DFT results

DFT-HSE06 run on CsLaCdTe3 (Cmcm), under uniaxial strain of +0.75% in the [100] direction finished: distance from Cd to its farthest first-shell neighbor = 2.918 Å, avg. transverse strain εT = -0.222 %
r2SCAN+D3(BJ) run on C10H10Cl2CdN6O2 (P-1), 3 GPa finished: distance from Cd to its farthest first-shell neighbor = 2.577 Å, dilatation ΔV/V = -10.59 %
DFT-r2SCAN run on SnCdSSe (P2/m), under biaxial strain of -0.8% in the (001) plane finished: distance from Cd to its farthest first-shell neighbor = 2.846 Å, lattice strain Δd/d0 of the (001) planes = 0.816 %
DFT-r2SCAN run on Cd2As3I (C2/c), under biaxial strain of +1% in the (010) plane finished: distance from Cd to its farthest first-shell neighbor = 3.018 Å, lattice strain Δd/d0 of the (010) planes = -0.824 %
DFT-r2SCAN run on Cd2Hg4S3Se3 (Cm), under biaxial strain of -2.4% in the (100) plane finished: distance from Cd to its farthest first-shell neighbor = 2.644 Å, lattice strain Δd/d0 of the (100) planes = 3.614 %
DFT-r2SCAN run on Ca2Cd3Cu2 (C2/m), under biaxial strain of -1.6% in the (001) plane finished: distance from Cd to its farthest first-shell neighbor = 3.374 Å, lattice strain Δd/d0 of the (001) planes = 1.590 %
DFT-r2SCAN run on ordered Cd0.25Hg0.25Zn0.5Te (Cm), under biaxial strain of -0.5% in the (001) plane finished: distance from Cd to its farthest first-shell neighbor = 2.818 Å, lattice strain Δd/d0 of the (001) planes = 0.527 %
DFT-r2SCAN run on V4CdO10 (Amm2), under uniaxial strain of -0.75% in the [001] direction finished: distance from Cd to its farthest first-shell neighbor = 2.209 Å, avg. transverse strain εT = 0.098 %